Simulation summary

crystal & system & method & remark & result \\
\hline
amorphous InGaZnO4 & Ga atom (bonded to 4 O; 2.89 Å from the defect) at interstitial H (charge -1; as a hydroxyl; nearest metals Ga at 2.4 Å, Ga at 2.5 Å, Zn at 2.8 Å, Ga at 2.9 Å and Ga at 3.1 Å) & r2SCAN & such values missed their lab check; a learned potential made the glass; metals trap two of the electrons, and in HSE06 such forms are almost never as stable as charge +1 & quadrupole coupling C_Q of ⁷¹Ga 15.4 MHz; field-gradient asymmetry η 0.64 \\
amorphous Ga-Zn oxide (Ga:Zn = 2:1) & Ga atom (bonded to 5 O; to 4 O without the defect; 3.70 Å from the defect) at an O vacancy holding one H (charge +1; as H on metal; the missing O was bonded to 3 Ga; nearest metals Ga at 1.8 Å, Ga at 2.0 Å, Ga at 2.3 Å, Ga at 3.3 Å and Zn at 3.4 Å) & LAK on r2SCAN geometries & such values missed their lab check; a learned potential made the glass & quadrupole coupling C_Q of ⁷¹Ga -16.1 MHz \\